{"compound": "hexagonal CuKTe", "space_group": "P6_3/mmc, #194", "method": "r2SCAN+rVV10", "calculated density [g/cm3]": 4.56, "energy relative to competing phases [meV/atom]": 2, "cohesive energy (E_coh) [eV atom⁻¹]": 3.21}
{"compound": "tetragonal CrAlFeO4", "space_group": "P4_122, #91", "method": "r2SCAN+U", "calculated density [g/cm3]": 4.66, "energy relative to competing phases [meV/atom]": -4}
{"compound": "RbIr4Al3Sn", "space_group": "P4/nmm", "method": "r2SCAN+rVV10", "calculated density [g/cm3]": 10.54, "cohesive energy (E_coh) [eV atom⁻¹]": 5.82, "DOS(EF) [per eV per atom]": 0.268}
{"compound": "AcO", "space_group": "P3m1", "method": "r2SCAN+rVV10", "calculated density [g/cm3]": 8.89, "cohesive energy (E_coh) [eV atom⁻¹]": 6.34, "DOS(EF) [per eV per atom]": 0.154}
{"compound": "monoclinic Al35BeC26As", "space_group": "Cm, #8", "method": "DFT (r2SCAN)", "calculated density [g/cm3]": 3.04, "energy relative to competing phases [meV/atom]": 25, "cohesive energy (E_coh) [eV atom⁻¹]": 5.45}
{"compound": "cubic BeZn3Te4", "space_group": "P-43m, #215", "method": "r2SCAN+rVV10", "calculated density [g/cm3]": 5.58, "energy relative to competing phases [meV/atom]": 12, "cohesive energy (E_coh) [eV atom⁻¹]": 2.87}
{"compound": "tetragonal ZnI2", "space_group": "I4_1/acd, #142", "method": "r2SCAN+rVV10", "calculated density [g/cm3]": 4.85, "energy relative to competing phases [meV/atom]": -168, "cohesive energy (E_coh) [eV atom⁻¹]": 2.20, "observed": "density 4.736 g/cm³ (298 K), cohesive energy 1.83 eV per atom"}
{"compound": "monoclinic Al2Te3", "space_group": "Cc, #9", "method": "DFT (r2SCAN)", "calculated density [g/cm3]": 4.43, "energy relative to competing phases [meV/atom]": 15, "cohesive energy (E_coh) [eV atom⁻¹]": 3.35, "observed": "Al2Te3 (phase not stated): density 4.54 g/cm³, cohesive energy 3.36 eV per atom (heats of formation)"}
{"compound": "rhombohedral V6Sc3C8", "space_group": "R-3, #148", "method": "DFT (r2SCAN)", "calculated density [g/cm3]": 4.92, "energy relative to competing phases [meV/atom]": -23, "cohesive energy (E_coh) [eV atom⁻¹]": 6.62, "DOS(EF) [per eV per atom]": 0.17}
{"compound": "monoclinic Pt3Ni4Co2", "space_group": "C2/m, #12", "method": "DFT (r2SCAN)", "calculated density [g/cm3]": 13.98, "energy relative to competing phases [meV/atom]": 25, "cohesive energy (E_coh) [eV atom⁻¹]": 5.08, "DOS(EF) [per eV per atom]": 0.86}
{"compound": "orthorhombic PdSc5Ge2", "space_group": "Cmcm, #63", "method": "revTPSS", "calculated density [g/cm3]": 4.99, "DOS(EF) [per eV per atom]": 0.56}
{"compound": "Ba2RhPd", "space_group": "R-3m", "method": "DFT (r2SCAN)", "calculated density [g/cm3]": 5.27, "energy relative to competing phases [meV/atom]": 121, "cohesive energy (E_coh) [eV atom⁻¹]": 3.69, "DOS(EF) [per eV per atom]": 0.49}
{"compound": "trigonal IrGa7In6Ag14O28", "space_group": "P-3, #147", "method": "r2SCANh", "calculated density [g/cm3]": 7.53, "energy relative to competing phases [meV/atom]": 54}
{"compound": "PdHfTi2S6", "space_group": "R-3", "method": "DFT (r2SCAN)", "calculated density [g/cm3]": 5.00, "energy relative to competing phases [meV/atom]": 28, "cohesive energy (E_coh) [eV atom⁻¹]": 5.19, "DOS(EF) [per eV per atom]": 0.22}
{"compound": "orthorhombic PdCs2S", "space_group": "Cmcm, #63", "method": "DFT (r2SCAN)", "calculated density [g/cm3]": 5.36, "energy relative to competing phases [meV/atom]": 71, "cohesive energy (E_coh) [eV atom⁻¹]": 2.95}
{"compound": "rhombohedral Zr20Y17N40", "space_group": "R3m, #160", "method": "DFT (r2SCAN)", "calculated density [g/cm3]": 6.19, "cohesive energy (E_coh) [eV atom⁻¹]": 6.78, "DOS(EF) [per eV per atom]": 0.148}